Calculated properties

DFT (PBE) gives the point defect V_Rh (q = 0) (site 1 of 2) in rhombohedral Rh5PtB6 (R32, rhombohedral) (supercell size: 24 atoms) a DOS near EF (about ±0.4 eV) of 0.305 states/eV per atom. DFT (PBEsol) gives orthorhombic InAl2N3 (Cmc2_1, orthorhombic) a unit-cell edge length a of 9.757 Å, a b-axis lattice constant of 5.611 Å, a length of lattice vector c of 5.208 Å, a calculated density of 4.911 g/cm3, a mean nearest-neighbour (NN) spacing of 1.937 Å and a mean interatomic distance between aluminum and its 4 nearest neighbouring atoms of 1.896 Å.